Crystal; Symmetry; System; Functional; Result; experimental value
HfTa2O6; P-3m1; -; DFT (PBE); E_form -2.65 eV atom⁻¹; -
CaCu5-type LaCo5; -; +0.5% uniaxial strain parallel to [1-100]; DFT (PBEsol); computed Eg 0.00 eV; -
Ag3In3Sn2; Pmm2; under an applied pressure of 4 GPa; DFT-LDA; density of states N(E) averaged over approximately EF ± 0.2 eV 0.357 states/eV per atom; -
CrTiNbN3; P-3m1; P-3m1-type order, 0% pairs of dissimilar atoms; WC; computed Eg 0.00 eV; -
Li2BaSi4; Ima2; -; DFT (PBE); "calculated density 2.688 g/cm^3; average nearest-neighbor distance 2.620 Å; a-axis length 9.129 Å; unit-cell parameter b 17.11 Å; unit-cell edge length c 8.337 Å; mean radius of the first coordination shell around the lithium site 3.144 Å"; -
PdSb2; Pa-3; -; rSCAN; density of states N(E) averaged over approximately EF ± 0.4 eV 0.296 states/eV per atom; -
Pb3Ti2SnO9; P4/mmm; at 6 GPa; r2SCAN meta-GGA; (V − V0)/V0 -2.995 %; -
B1 AgCl; -; under an applied pressure of 2 GPa; r2SCAN meta-GGA; "directional harmonic mean hole mass ⟨1/mh*⟩⁻¹ 0.679 m₀; melting point 667.5 K"; AgCl (face centered cubic, Fm-3m) at ambient pressure: melting point 455 °C
SnAs2S2Te2; I-4m2; constrained to the SnSb2S2Te2 lattice; DFT (PBEsol); density of states N(E) averaged over approximately EF ± 0.2 eV 0.634 states/eV per atom; -
InSbTe3; C2/m; constrained to the BiSbTe3 lattice; PBE+D3(BJ); "average nearest-neighbor distance 2.906 Å; ⟨d⟩ from the In site to its 5 NNs 3.039 Å"; -
BeMnAsCl; Cm; -; rev-vdW-DF2; ⟨d⟩ from the As site to its 4 NNs 2.353 Å; -
Nb2WMoO8; C2/m; -; RPBE+U; net spin moment 0.13 μ_B/atom; -
Mo3ReS6Se2; P3m1; -; PBE+D3(BJ); E_form -0.79 eV atom⁻¹; -
AgSbTe2; R-3m; -; DFT (PBE); E_form -0.09 eV atom⁻¹; AgSbTe2 (Fm-3m): formation enthalpy -0.115 eV/atom (298 K, EMF)
Bi2InSbTe6; -; 2D sheet; PBE+D4; conduction-band effective mass 0.32 m₀; -
BaCdSb2; I4/mmm; ε_biax = -4.5% in the (001) plane; RPBE; "energy difference ΔE with respect to the unstrained lattice 37.55 meV per atom; mean in-plane normal stress in the tension-positive convention -4.245 GPa"; -
Zn6SSe4Te; P3m1; -; DFT (PBEsol); "a-axis length 4.008 Å; unit-cell edge length c 19.64 Å; calculated density 5.273 g/cm^3; average nearest-neighbor distance 2.427 Å"; -
KSbO2; R-3m; -; DFT (PBEsol); "elastic stiffness constant C44 35.17 GPa; Poisson's ratio (Voigt–Reuss–Hill average) 0.289; polycrystalline longitudinal elastic wave velocity vl 5.159 km s⁻¹; vt (polycrystal) 2.812 km s⁻¹; θD from elastic constants 367.8 K"; -
FeCo2Si; Fm-3m; under biaxial strain of +1% in the (001) plane, other dimensions fixed; DFT (PBE); net spin moment 1.38 μ_B/atom; unstrained FeCo2Si (Fm-3m): saturation moment per atom 1.49 μB
AlB2-type YB2; -; ε_biax = -1% in the (0001) plane; DFT (PBE); min. optical phonon freq. at Γ (imag. as negative) 347.4 cm^-1; -
Pb2HfZrO6; I4mm; -; DFT (PBEsol); conduction-band effective mass 0.32 m₀; -
TaSi4CGe4; Imm2; -; r2SCAN meta-GGA; density of states N(E) averaged over approximately EF ± 0.2 eV 0.384 states/eV per atom; -
ordered Ge0.5Sn0.5Cl2; -; 2D sheet, constrained to the CdSnCl4 lattice; DFT (PBE); ionization potential 6.86 eV; -
Ba2HgFeS4; P4/mmm; -; DFT (PBEsol); "elastic stiffness constant C13 17.29 GPa; elastic stiffness constant C33 52.24 GPa; elastic stiffness constant C44 3.10 GPa; largest single-site spin moment (m_max) 2.723 Bohr magnetons"; -